DFT results

Compound	Space group	Method	450 nm reflectance [%]	550 nm reflectance [%]	633 nm reflectance [%]	650 nm reflectance [%]
thiospinel CuTi2S4	Fd-3m	DFT (r2SCAN)	32	41	35	35
ScIrSb	F-43m	DFT (r2SCAN)	42	36	26	24
KYCu₂P₂	P-3m1	DFT (r2SCAN)	30	43	44	44
Rh2PdCu9	P4/mmm	DFT (r2SCAN)	56	60	64	64
Y₂Pd₃Ge₂	C2/m	DFT (r2SCAN)	47	46	51	52
La2AgSb4	P-4m2	r²SCAN+rVV10	40	36	40	42
Mg2PdGa	P63/mmc	DFT (r2SCAN)	47	63	63	62
WAs2	Cmc21	DFT (r2SCAN)	47	46	49	49
FeCo₅	Cmmm	DFT (r2SCAN)	55	63	63	64
Ta₆NbPt	Amm2	DFT (r2SCAN)	58	63	66	67
Hf₃IrAl₃Si₂	P-62m	DFT (r2SCAN)	47	55	54	53
ZrAu₂Zn₆	C2/m	DFT (r2SCAN)	61	60	61	62
La3IrGa3Si2	P-62m	DFT (r2SCAN)	54	54	51	51
Y₃Mg₃Ir₂Cu	P-62m	DFT (r2SCAN)	55	60	60	62
HfNbSi	I4/mmm	DFT (r2SCAN)	52	57	54	54
CaZnGa4	Cmcm	DFT (r2SCAN)	72	73	75	75
Nb₂NiAu	P4/mmm	DFT (r2SCAN)	53	56	63	65
La₅Mg₄Ag₄	I4/m	DFT (r2SCAN)	54	61	63	63
Nb₃Co₄B₇	Cmcm	DFT (r2SCAN)	49	52	56	56
ScPtSi	P-6m2	DFT (r2SCAN)	52	49	49	49
Zr3Ir5	Cmmm	DFT (r2SCAN)	52	54	55	55
ordered Sr₀.₇₅Ca₀.₂₅	Pm-3m	DFT (r2SCAN)	58	75	75	75
La₆SnP₂Se₃	C2/m	r²SCAN+rVV10	30	25	23	24
Ca3Au8In	R3m	DFT (r2SCAN)	55	55	67	69
LuAuGe	P6₃mc	DFT (r2SCAN)	61	55	52	51
Ca₂PtCu₄Ge₃	P-4m2	DFT (r2SCAN)	48	60	70	70
ZrNb2Ga2	P4/mbm	DFT (r2SCAN)	47	47	48	49
Sr₂Ag₄GeSb₃	P-4m2	r²SCAN+rVV10	39	36	45	47
La₂Ir₃Al	R-3m	DFT (r2SCAN)	52	53	55	55
Ti₄PdN₂	Cmcm	DFT (r2SCAN)	49	50	55	55
NiRh₃Ga₂	P4/mmm	DFT (r2SCAN)	58	59	62	62
Y₆GaTe₅	C2/m	r²SCAN+rVV10	24	31	30	30